At the revTPSS level, TlNbO4 (space group P2/c, monoclinic) (fixed InNbO4 cell) (remark: doubtful) shows a hole mass (harmonic mean over directions) of 1.157 m_e. At the PBEsol level, Li2Ti7Nb6O30 (space group P3, trigonal) (remark: doubtful) shows a hole mass (harmonic mean over directions) of 3.346 m_e. At the r2SCAN level, ordered Ga0.8Al0.2P0.4As0.6 (space group Imm2, orthorhombic) (biaxial ε∥ = +2.4%, (010) plane) shows a hole mass (harmonic mean over directions) of 0.185 m_e, a median energy of the optical transitions of 4.512 eV, an energy relative to the unstrained cell of 12.86 meV/atom and a mean in-plane stress, positive in tension of 3.935 GPa. At the LDA level, MgZrTe2 (space group P63/mmc, hexagonal) (remark: doubtful: the gap is so narrow that the bands may be inverted) shows a hole mass (harmonic mean over directions) of 0.989 m_e. According to PBEsol, Ba2TlNbO6 (space group R-3, rhombohedral) (uniaxial [0001] strain of -0.8%) (remark: doubtful) has a hole mass (harmonic mean over directions) of 0.783 m_e. According to LDA, ordered PbZr0.5Ti0.5O3 (space group Pmm2, orthorhombic) (remark: doubtful) has a hole mass (harmonic mean over directions) of 0.512 m_e. At the SCAN+rVV10 level, Hg2Mg3S4Se (space group R3m) shows a hole mass (harmonic mean over directions) of 0.321 m_e. According to r2SCAN, Mg2SiSe4 (space group P-3m1, trigonal) has a hole mass (harmonic mean over directions) of 4.139 m_e and a median energy of the optical transitions of 6.458 eV. At the PBEsol+D3 level, wurtzite aluminum arsenide (uniaxial [0001] strain of +1%) shows a hole mass (harmonic mean over directions) of 0.286 m_e, an energy relative to the unstrained cell of 1.009 meV/atom and a uniaxial stress, positive in tension of 1.399 GPa. At the MGGAC level, gold cyanide (AuCN) (space group P6mm, hexagonal) shows a hole mass (harmonic mean over directions) of 1.584 m_e and a median energy of the optical transitions of 5.535 eV. At the WC level, Li2SrNb2O7 (space group I4/mmm) shows a hole mass (harmonic mean over directions) of 1.553 m_e. At the HSE06 level, CsAs4N3O6 (space group P6/mmm, hexagonal) (+5.4% [1-100]/[11-20] shear strain) (remark: doubtful) shows a hole mass (harmonic mean over directions) of 2.254 m_e.